r2SCAN+rVV10 gives chalcopyrite silver indium telluride a weighted surface energy of the Wulff shape of 0.41 J m-2, a proportion of the equilibrium particle surface occupied by the dominant facet type of 41 %, an equilibrium crystal shape (ECS) flatness of 1, an equilibrium crystal shape (ECS) elongation of 1.18, an ECS sphericity of 0.93 and a nanoparticle formation energy (size 5 nm) of -0.215 eV per atom.

a learned potential, on slabs that it relaxed and DFT didn't gives 1T-NbTe2 (space group P-3m1) a mean surface energy γ of the equilibrium morphology (slabs relaxed by ML force field, not by DFT) of 0.38 J m-2, a Wulff area fraction of the main facet family from slabs relaxed with a machine-learning potential but not with DFT of 49 %, an equilibrium crystal shape (ECS) flatness (slabs relaxed by ML potential, not DFT) of 2.47, a Wulff shape elongation (MLIP-relaxed slabs, no DFT relaxation) of 1 and a sphericity Ψ of the Wulff construction from slabs optimized with a machine-learned interatomic potential and not with DFT of 0.79.

G0W0 with spin-orbit coupling gives CaBi2Se4 (space group R-3m) a calculated band gap Eg of 0.77 eV.

r²SCAN predicts that Zr3Al2Si (space group Fddd) has a total magnetic moment per atom of 0.00 Bohr magnetons per atom.

r²SCAN gives ZnAlSbTe (space group R3m) a K0 of 52 GPa.

r2SCAN+U predicts that a neutral O monovacancy (V_O) in barium nickelate (BaNiO₃) (space group Pnma) (oxygen chemical potential at its upper limit) has a formation enthalpy of 1.64 eV.

r2SCAN+U+rVV10 predicts that NaNi₂AlO₆ (space group P1) has a mass density of 3.96 g/cm3 and a formation energy with respect to competing phases of 52 meV atom⁻¹.

r²SCAN predicts that a (10-17) slab of KLuTe₂ (space group R-3m) has an E_surf of 0.36 J m-2.